Simulation summary

* the reaction MoO2Br2* → MoO2Br* + Br* on Mo(321) precovered with 10.8 O per nm², 1.11 nm² cell: harmonic transition-state theory on r2SCAN+rVV10//rev-vdW-DF2 (remark: the same calculation in rev-vdW-DF2 missed its lab check on clean surfaces' barriers; the layer rearranges into a higher form than its reference, and a lower one may exist; may be too fast, as any rise to the separated fragments isn't counted) 200 °C forward rate constant, log10(k/s⁻¹) 6.1, 300 °C forward rate constant, log10(k/s⁻¹) 7.3, 400 °C forward rate constant, log10(k/s⁻¹) 8.1, log10 of the reactive sticking probability at 300 °C, assuming no blocking by the layer 0.0
* α-cristobalite SiO2(101) with 4.9 single silanols per nm², band of the Mo-C stretch of C bonded to Mo and O (one mode per cell) at the reacting site after the step Mo(CO)6 → Mo(CO)5* + CO, 1.6 nm² cell: PBEsol (remark: such values missed their lab check in r2SCAN+rVV10; the product may have lower forms) ω_harm 492 cm⁻¹
* gas-phase formation of MoCl2I3 and HCl from MoCl3I2 and HI by protonolysis: ωB97M-V//ωB97X-D3(BJ) (remark: this method missed its lab check on transition metals' reaction enthalpies) heat of reaction ΔH at 298 K -0.4 kJ/mol, reaction Gibbs free energy (T = 100 °C, p = 1 bar) -1.1 kJ/mol, reaction Gibbs free energy (T = 200 °C, p = 1 bar) -1.0 kJ/mol, reaction Gibbs free energy (T = 300 °C, p = 1 bar) -0.8 kJ/mol, reaction Gibbs free energy (T = 400 °C, p = 1 bar) -0.6 kJ/mol
* one helium atom introduced into the amorphous WN structure, mean over cells, no tunneling: RPBE + harmonic transition-state theory on rescaled r2SCAN geometries and vibrations (remark: not checked against measurements; for H in metallic glasses such barriers are mostly above the measured ones; a learned potential made the glass; may be off by several orders of magnitude) base-10 logarithm of the diffusivity in m²/s at 25 °C -55.5, base-10 logarithm of the diffusivity in m²/s at 100 °C -45.7, base-10 logarithm of the diffusivity in m²/s at 400 °C -28.2